Computed values

hybrid DFT (HSE06) run on wurtzite AlN (No. 186), Hf–vacancy defect pair (Hf_Al–Vac_N), charge 0, spin 1, about Cs symmetry, nucleus: Al with 4 N at 1.89 to 1.93 Å, 4.82 Å from the atom with the most spin (remark: the isotropic part lacks core polarization) finished: isotropic ²⁷Al hyperfine coupling a = 6.16 MHz, axial ²⁷Al hyperfine coupling b (A∥ = a + 2b) = 0.61 MHz
PBEsol on HSE06 geometries run on θ-Al2O3 (C2/m), Hf on Al's site next to Hf on Al's site, charge +1, spin 1/2, on the Al site with 6 O at a mean 1.93 Å and the Al site with 6 O at a mean 1.93 Å, about Cs symmetry, nucleus: Al with 4 O at 1.74 to 1.78 Å, 3.25 Å from the atom with the most spin, mean of 2 alike (remark: the isotropic part lacks core polarization) finished: isotropic ²⁷Al hyperfine coupling a = 11.7 MHz, axial ²⁷Al hyperfine coupling b (A∥ = a + 2b) = 0.55 MHz